Calculated properties

crystal & space group & case & theory & remark & result & measured \\
\hline
chalcopyrite silver selenogallate & I$\bar{4}$2d & - & AFQMC on cohesion (against r2SCAN) & - & ΔE$_{coh}$ (AFQMC − DFT) 0.08 eV per atom & - \\
OsBr$_2$F$_2$ & Cmmm & - & r2SCAN+rVV10 & - & mean atomic volume 19.6 Å³ per atom & - \\
Sr$_2$MoO$_5$ & P1 & - & G0W0 with spin-orbit coupling & - & theoretical E$_g$ 4.73 eV & - \\
CrVS$_3$ & P2$_1$/m & - & r²SCAN & - & largest site-resolved magnetic moment 2.69 μ_B; saturation magnetization 0.00 T; energy of the lowest non-ferromagnetic order relative to the ferromagnetic state -17 meV per magnetic atom & - \\
SrRh$_6$As$_4$ & P$\bar{6}$m2 & compare: mixture & LDA & - & LDA-calculated energy gap 0.00 eV & - \\
MnCo5Ga6 & Immm & - & r²SCAN & - & modulus of rigidity (G) 69 GPa; Young's modulus (Y) 183 GPa & - \\
Cu$_2$WO$_5$ & C2/m & - & HSE06 & - & ΔH$_f$ -1.39 eV per atom & - \\
PtSbS & P2$_1$3 & (100) face & r²SCAN & - & surface formation energy 0.37 J/m^2 & - \\
lanthanum oxytelluride (La$_2$O$_2$Te) & I4/mmm & - & G0W0 from r2SCAN & - & offset of the lowest direct bandgap above the fundamental bandgap in one-shot GW before excitonic corrections 0.59 eV & - \\
Cd$_2$MnTe$_3$ & I$\bar{4}$m2 & - & r2SCAN+rVV10 & - & net magnetic moment μ 0.00 Bohr magnetons per atom & - \\
RaSi$_7$P$_{10}$ & P1 & - & r²SCAN & - & mean atomic volume 20.9 Å³ per atom & - \\
2H-aluminium nitride & - & - & r2SCAN+rVV10 & - & density ρ 3.28 g/cc; E$_{compound}$ − E$_{competing}$ phases -1654 meV atom⁻¹; E$_{coh}$ 5.95 eV per atom & density = 3.26 g/cm³ (hexagonal, theoretical), cohesive energy = 5.835 eV per atom (wurtzite) \\
Hf$_3$ZrN$_4$ & P6$_3$/mmc & - & r²SCAN & - & modulus of rigidity (G) 174 GPa; Young's modulus (Y) 430 GPa & - \\
NdAu3In3 & Pmmn & (001) surface & r²SCAN & - & surface formation energy 0.82 J/m^2 & - \\
Te$_2$Se & P6$_3$mc & (11$\bar{2}$0) face & r2SCAN+rVV10 & - & surface formation energy 0.29 J/m^2 & - \\
YFeW$_2$O$_8$ & P$\bar{1}$ & - & r2SCAN+U & - & modulus of rigidity (G) 67 GPa; Young's modulus (Y) 176 GPa & - \\
AuGaI$_4$ & I$\bar{4}$ & - & derived from G0W0 with the Bethe-Salpeter equation (from r2SCAN) and from G0W0 from r2SCAN & - & lowest singlet exciton binding energy as a fraction of the minimum direct G0W0 band gap 7.3 % & - \\
Y2O2Te & I4/mmm & (001) surface & r²SCAN & may be polar & surface formation energy 1.63 J/m^2 & - \\
KGeP & P6$_3$mc & - & HSE06 & - & theoretical E$_g$ 1.35 eV & - \\
Na$_2$MgBr$_4$ & Cmmm & - & HSE06 & - & theoretical E$_g$ 5.41 eV & - \\
BiInS$_3$ & P2$_1$/m & - & r2SCAN+rVV10 & - & ΔH$_f$ -0.59 eV per atom & - \\
Hf$_2$CoIn & Fm$\bar{3}$m & (110) face & r²SCAN & - & vacuum work function 4.28 eV & - \\
Cu$_3$MoSe$_4$ & P$\bar{4}$3m & - & r²SCAN & - & density ρ 5.58 g/cc; E$_{compound}$ − E$_{competing}$ phases 47 meV atom⁻¹; E$_{coh}$ 3.78 eV per atom; N(E$_F$) 0.51 per eV per atom & - \\
27R-SiC & R3m & (01-12) surface & r2SCAN+rVV10 & may be polar & surface formation energy 3.51 J/m^2 & SiC (hexagonal, P63mc): mean surface energy = 3 J/m² \\
LaNbSi$_3$ & P6$_3$/mmc & - & r²SCAN & - & net magnetic moment μ 0.00 Bohr magnetons per atom & - \\
MgGaAlS$_4$ & I$\bar{4}$ & - & r2SCAN+rVV10 & - & modulus of rigidity (G) 24 GPa; Young's modulus (Y) 62 GPa & - \\
V$_6$Mo$_5$Al & Immm & - & r²SCAN & - & density ρ 7.87 g/cc; E$_{compound}$ − E$_{competing}$ phases 14 meV atom⁻¹; E$_{coh}$ 5.15 eV per atom; N(E$_F$) 0.69 per eV per atom & - \\
Dy2Mo2O7 & Fd-3m & j: 0.1, double counting: following, bands: pbesol, kelvin: 600 & PBEsol+DMFT at 600 K with J = 0.1 eV & 4f levels left out & magnetic-ion share of the DMFT DOS at the gap edge where that share is smaller (0 if gapless or if a wide band sets the gap) 0.00 % & - \\
LiFeAlH$_6$ & R3 & - & r²SCAN & the crystal is unstable & energy required to liberate one H$_2$ molecule -0.51 eV per molecule & - \\
CuCdAlTe3 & I-42d & - & HSE06 & - & theoretical smallest direct band-gap energy E$_g$,dir 1.83 eV; theoretical SOC-corrected band gap 1.58 eV & - \\
gadolinium stannate (Gd$_2$Sn$_2$O$_7$) & Fd$\bar{3}$m & - & HSE06 & - & mean altermagnetic spin-splitting energy calculated with the HSE06 hybrid functional 0.0258 eV & - \\
GdNi$_2$B$_2$ & I4/mmm & (116) face & r²SCAN & - & surface formation energy 1.81 J/m^2 & - \\